Crystal	Space group	Case	Functional	Remark	Result
Al(acac)I2* → Al(acac)I* + I* on the Al/Rh-terminated RhAl(110) surface	-	acac: acetylacetonate	harmonic transition-state theory on rev-vdW-DF2	this method missed its lab check on barriers; an adsorbate has partly split; the barrier may be too low, as DFT didn't follow the whole path	log10 of the forward rate constant in s⁻¹ (200 °C) 10.9; log10 of the forward rate constant in s⁻¹ (300 °C) 11.2; log10 of the forward rate constant in s⁻¹ (400 °C) 11.4
a-SiO$_{2}$ (4.1 OH/nm²)	-	tricarbonyl(trimethylenemethane)ruthenium adsorbed on a full inhibitor layer of pivalic acid (bound by tBuCOOH + OH* → C5H9O2* + H2O; 2.8 per nm²), 1.45 nm² surface unit cell	transition-state theory on HSE06-D3(BJ)//r2SCAN+rVV10	not checked against measurements; one patch of a glass that a learned potential made; the slab has a lower form; with estimated vibrations	Arrhenius activation energy of molecular desorption (250 °C) 0.53 eV; log10 of the rate constant of molecular desorption in s⁻¹ (150 °C) 11.3; log10 of the rate constant of molecular desorption in s⁻¹ (250 °C) 12.5
cubic diamond (C)	-	substitutional bismuth impurity ($\mathrm{Bi_{C}}$)	r2SCAN with HSE06 band edges	not converged with the cell's size; this method missed its lab check on levels	zero phonon line (hole capture at charge 0) 4.38 eV; relaxation energy (hole capture at charge 0) 0.21 eV; mean phonon energy (hole capture at charge 0) 135 meV; lower bound on the Huang Rhys factor (hole capture at charge 0) 1.5; classical barrier to nonradiative capture (hole capture at charge 0) 21.28 eV; emission width at 300 K (hole capture at charge 0) 0.39 eV
gas-phase dissociative ionization e⁻ + n-C3F7I → C2F5⁺ + CF2I + 2 e⁻	-	parent molecule: heptafluoro-1-iodopropane	ωB97M-V//ωB97X-D3(BJ)	-	thermochemical threshold energy at 0 K 12.88 eV
In$_{3}$S$_{4}$	Fd$\bar{3}$m	after r2SCAN structural relaxation	r2SCAN + Boltzmann transport with a constant mean free path	this method missed its lab check	apparent carrier density from the size of the mean Hall coefficient at 295 K 0.697 ×10²² cm⁻³; Hall mobility at 295 K per nm of mean free path 3.76 cm²/(V s)
gas-phase dissociative electron attachment e⁻ + MoO(acac)2 → Mo(acac)2 + O⁻	-	acac: acetylacetonato	PBE0-D3(BJ)//ωB97X-D3(BJ)	not checked against measurements	thermochemical threshold energy at 0 K 4.33 eV
gaseous IrMeCl	-	name: chloro(methyl)iridium	r2SCAN-D4//ωB97X-D3(BJ)	a ground state's spin is unsure	electronic energy of the quartet relative to the doublet 0.06 eV
RuH$_{2}$(PF$_{3}$)$_{4}$(ads) on CO-precovered Ru(0001) with a CO areal density of 5.7 × 10^14 cm⁻²	-	1.59 nm² surface supercell	r2SCAN+rVV10//rev-vdW-DF2	the same calculation in rev-vdW-DF2 missed its lab check on clean surfaces; it may split as it lands	adsorption energy (negative if bound) -2.55 eV
sinoite (Si$_{2}$ON$_{2}$)	-	interstitial aluminum ($\mathrm{Al_{i}}$)	DD-RSH-CAM	the guest may have taken a host atom's site	distance from the Al atom to its nearest neighbour, O (charge 0) 1.71 Å; distance from the Al atom to its nearest neighbour, O (charge -1) 1.72 Å
hexagonal Pd$_{2}$Si	-	-	r2SCAN + Boltzmann transport	this method missed its lab check; the phonons aren't converged	phonon-limited resistivity at 673 K (along a) 57.3 μΩ cm; phonon-limited resistivity at 673 K (along c) 43.1 μΩ cm; phonon-limited resistivity at 673 K (averaged over directions) 51.6 μΩ cm
zinc-blende ZnSe	F-43m	Sn on Zn's site, charge +2, no free-carrier scattering, 1e20 defects/cm³	r2SCAN + T-matrix and Boltzmann transport	this method missed its lab check on dopants that give free carriers; the defect's scattering is probably a little low; the change in the bonds probably reaches beyond the atoms calculated	mean phonon-defect scattering rate from the force-constant change alone (0.5 THz) 0.024 ns⁻¹; mean phonon-defect scattering rate from the force-constant change alone (1 THz) 0.46 ns⁻¹; mean phonon-defect scattering rate from the force-constant change alone (1.5 THz) 5.4 ns⁻¹; mean phonon-defect scattering rate from the force-constant change alone (2 THz) 55 ns⁻¹; mean phonon-defect scattering rate from the force-constant change alone (3 THz) 26 ns⁻¹
cubic AlP	-	substitutional germanium on the aluminum site ($\mathrm{Ge_{Al}}$), q = +1, defect density 1×10²⁰ cm⁻³, without phonon-carrier scattering	PBEsol (partly with r2SCAN force constants) + T-matrix and Boltzmann transport	the same calculation in r2SCAN missed its lab check on dopants that give free carriers; the defect's scattering is probably a little low	reduction of the lattice thermal conductivity at 300 K 34 %; added thermal resistivity at 300 K 6.3 m K/kW
Rh(CH$_{2}$CHCH$_{2}$)$_{3}$(ads) on CH$_{2}$CHCH$_{2}$-precovered Rh(111) with a CH$_{2}$CHCH$_{2}$ areal density of 3.2 × 10^14 cm⁻²	-	1.57 nm² surface supercell	optB88-vdW//rev-vdW-DF2	the same calculation in rev-vdW-DF2 missed its lab check on clean surfaces	adsorption energy (negative if bound) -0.62 eV
InGaZnO$_{4}$ in a low-density amorphous state at 5.24 g/cm³	-	O atom (bonded to 2 In and 1 Zn; 2.58 Å from the defect) at an O vacancy holding one H (charge -1; as H on metal; the missing O was bonded to 1 In, 1 Ga and 1 Zn; nearest metals Ga at 1.7 Å, Zn at 1.9 Å, Zn at 2.9 Å, In at 3.2 Å and In at 3.6 Å)	HSE06 on r2SCAN geometries	such values missed their lab check; a learned potential made the glass; it may ionize in a larger cell; metals trap two of the electrons, and in HSE06 such forms are almost never as stable as charge +1; the sign means little, as η is near 1	quadrupole coupling C_Q of ¹⁷O -5.02 MHz
fcc Ir(100) with 7.6 nm⁻² of N, randomly deposited and then annealed	-	arithmetic mean, n = 2 samples, simulation cell 118 Å² in area	LAK + Boltzmann transport	the same calculation in r2SCAN missed its lab check	diffuseness 1 - p of electron scattering (share of drift momentum lost, 0 if specular) 0.865; added resistivity times thickness per surface of a thick film 6.49 μΩ cm nm
gas-phase reaction SeF → Se + F	-	-	r2SCAN-D4//PBE0-D3(BJ)	-	bond dissociation enthalpy at 298 K 338.4 kJ/mol